Calculations on (111) cleavage through a layer of substitutional P on Cu sites in Cu (Fm-3m) (4.52 P per nm² or 1 per 4 primitive cells of the plane, neutral cell, cut between atomic planes 2.06 Å apart) with r2SCAN meta-GGA (remark: not checked against measurements) yield a Griffith work of fracture after relaxation (both fracture surfaces together) of 2.45 J m-2. Calculations on cleavage on the (100) plane of Al (Fm-3m) (cut between atomic planes 1.99 Å apart) with RPBE on rescaled r2SCAN geometries (remark: not checked against measurements) yield a relaxed W_sep (1×1 cell, total for the two surfaces) of 1.728 J m-2, an unrelaxed work of separation (both surfaces combined) of 1.729 J m-2 and a σ_max of the rigid traction–separation curve (estimated at the r²SCAN peak position) of 12.3 GPa.